Calculated properties

Task: estimate the DFT-r2SCAN result for Y11Ta5O28 [C2/m].
Answer: ρ 6.81 g/cc, energy relative to competing phases 28 meV per atom and cohesive energy of the solid 7.37 eV/atom

Task: estimate the DFT-r2SCAN result for rutile-type VF$_{2}$.
Answer: ρ 3.98 g/cc, energy relative to competing phases -114 meV per atom and cohesive energy of the solid 5.19 eV/atom
In experiments on it, the density is 3960 kg/m³ (tetragonal).

Q: What does DFT-r2SCAN give for orthorhombic Ca$_{5}$NbN$_{5}$ [Pbcm]?
A: The ρ is 3.38 g/cc, the energy relative to competing phases is -67 meV per atom and the cohesive energy of the solid is 4.98 eV/atom.

Q: What does DFT-r2SCAN give for orthorhombic Er$_{5}$As$_{4}$Se [Immm]?
A: The ρ is 8.57 g/cc, the energy relative to competing phases is 3 meV per atom and the total DOS at the Fermi energy is 0.17 per eV per atom.

Task: estimate the DFT-r2SCAN result for orthorhombic Y$_{2}$GaSe [Cmcm].
Answer: ρ 5.68 g/cc, energy relative to competing phases -7 meV per atom, cohesive energy of the solid 4.84 eV/atom and total DOS at the Fermi energy 0.39 per eV per atom

Q: What does r2SCAN+rVV10 give for BaAu2SiSe4 [I222]?
A: The ρ is 6.74 g/cc, the energy relative to competing phases is 26 meV per atom and the cohesive energy of the solid is 4.03 eV/atom.

Task: estimate the r2SCAN+rVV10 result for Ti2Te3S3 [Pm].
Answer: ρ 5.14 g/cc, energy relative to competing phases 220 meV per atom, cohesive energy of the solid 4.15 eV/atom and total DOS at the Fermi energy 0.17 per eV per atom

Q: What does DFT-r2SCAN give for cubic Sc$_{3}$MgC [Pm$\bar{3}$m]?
A: The ρ is 2.91 g/cc, the energy relative to competing phases is -28 meV per atom, the cohesive energy of the solid is 4.67 eV/atom and the total DOS at the Fermi energy is 0.47 per eV per atom.

Task: estimate the r2SCAN+U result for orthorhombic CsCuO$_{2}$ [Cmcm].
Answer: ρ 4.33 g/cc and energy relative to competing phases -30 meV per atom

Q: What does DFT-r2SCAN give for tetragonal Ba$_{5}$SiI$_{4}$ [I4/m]?
A: The ρ is 4.72 g/cc, the energy relative to competing phases is -2 meV per atom, the cohesive energy of the solid is 3.43 eV/atom and the total DOS at the Fermi energy is 0.46 per eV per atom.

Q: What does DFT-r2SCAN give for FeSi-type OsSi?
A: The ρ is 13.46 g/cc, the energy relative to competing phases is -2 meV per atom and the cohesive energy of the solid is 6.77 eV/atom.
In experiments on OsSi (P213), the density is 13.71 g/cm³ (FeSi type).

Task: estimate the DFT-r2SCAN result for orthorhombic Y$_{2}$Ni$_{2}$Al [Immm].
Answer: ρ 5.73 g/cc, energy relative to competing phases -11 meV per atom, cohesive energy of the solid 4.75 eV/atom and total DOS at the Fermi energy 0.58 per eV per atom